Computed values

compound & case & functional & remark & log10[k(250 °C)/s⁻¹] for the adsorbed precursor state reacting \\
\hline
amorphous HfO2 with 6.7 OH per nm² & reaction O-H* + HfCl4 → O-HfCl3* + HCl at a full inhibitor layer of phenylphosphonic acid (bound by PhPO3H2 + OH* → PC6H5O3* + H* + H2O; 3.3 per nm²), less one molecule per cell,, 1.19 nm² cell, gas at 10 Pa & transition-state theory on ωB97M-V//r2SCAN+rVV10 & not checked against measurements; from a constrained structure, not a true saddle; one patch of a glass that a learned potential made; the true top may be higher; with estimated vibrations & -0.1 \\